Al2CaCu3O12Os2 (space group Pn-3), no spin / r2SCAN+U / volume 10 Å³/atom
LaNbS4 (space group P2/c) / r2SCAN+rVV10 / volume 23 Å³/atom